InP (indium monophosphide) (I4/m, tetragonal), under 1 GPa pressure by GGA-PBEsol => a-axis length 10.16 Å, unit-cell parameter c 3.224 Å, mass density 5.820 g cm⁻³, mean distance to the closest neighbouring atom 2.558 Å, d_min(In–first shell) 2.869 Å, longest In bond length in the first coordination shell 3.224 Å; vs measured: InP (cubic, F-43m) at ambient pressure: density = 4.79 g/cm³
ordered PtS₀.₆SeTe₀.₄ (P3m1, trigonal), (0001) in-plane biaxial strain of -2% by HSEsol => electronic DOS in a window of about ±0.4 eV centered on the Fermi energy 0.125 states/eV per atom
Ag3Zn (I4/mmm) by GGA-PBEsol (remark: without LO-TO splitting) => highest phonon wavenumber at q = 0 (without LO–TO splitting) 178 cm-1
CoPSe (cobalt phosphoselenide) (Pmn2₁, orthorhombic) by HSE => volume per atom 14.7 Å³ per atom
Ga4PAs2Sb (P-42m) by PET-OMAD-S (machine-learned potential) => compression modulus 62 GPa
TiCu2Zn (Fm-3m) by RPA@r²SCAN => formation energy from the elements -0.16 eV/atom
GaAl₂P₂Sb (I4̄m2, tetragonal), under 1 GPa pressure by PET-OMat-S (machine-learned potential) => volume per atom 23.4 Å³ per atom
Mg₄CdZnO₆ (P3̄m1, trigonal), uniaxial [0001] strain of -0.8% by PET-OMat-S (machine-learned potential) => strain energy per atom 0.525 meV per atom, uniaxial normal stress (compression negative) -2.002 GPa
Ir4Ni (R-3m) by GGA-PBEsol => compression modulus 353 GPa
SrGeSe₂ (Cm, monoclinic) by GGA-PBEsol => volume per atom 27.2 Å³ per atom
TiSnS₂Se₂ (Pm, monoclinic), under 4 GPa pressure by DFT-LDA => electronic DOS in a window of about ±0.2 eV centered on the Fermi energy 0.283 states/eV per atom
BaSrGe (F4̄3m, cubic), in the unit cell of BaSrSi by M05-2X => calculated band-gap energy 2.21 eV